| formula | space group | theory | formation energy per atom [eV per atom] |
|---|---|---|---|
| Nb2Ga | I4/mmm | MS-PBEl | -0.24 |
| B5N3Sb2 | Imm2 | DFT-LDA | -0.18 |